At the PBEsol level, VMo3Ga2C2 (P3m1) shows a density of states within about 0.4 eV of the Fermi level of 0.603 states/eV per atom. According to r2SCAN, Rh substituting for Zr in ZrSiO4 (I41/amd) (1 in 6) (remark: doubtful: the moment doesn't fit the electron count, so bands are partly filled on this k-mesh) has a net spin moment of the cell of 3.222 μB and a largest spin moment on one atom of 1.881 μB. At the HSE06 level, a (010)-oriented monoclinic GeO2 surface (Cc) (film thickness 8.9 Å) (remark: doubtful: the cells may differ in a second way, such as a distortion that only some of them made, so their differences needn't come from the stated change) shows an electron affinity of 4.5 eV. According to r2SCAN, rhombohedral TiVO3 (R-3) has a theoretical widest gap near the Fermi level of 0.574 eV and a theoretical gap between filled and empty levels of 0.574 eV. According to PBEsol, the neutral F interstitial (F_i) in monoclinic Ga7P3As2Sb2 (Cm) (supercell of 42 atoms) has a largest shift of a host atom of 0.187 Å. At the PBEsol level, a (100)-oriented tetragonal Cs2AuH5 surface (I4mm) (film thickness 6.2 Å) shows an ionization potential of 3.1 eV. According to HSE06, Cd substituting for In in Y2ScInN4 (Pmm2) (1 in 4) has a theoretical gap between filled and empty levels of 0.000 eV. According to r2SCAN, monoclinic TiP4 (C2/c) has a density of states within about 0.4 eV of the Fermi level of 0.503 states/eV per atom.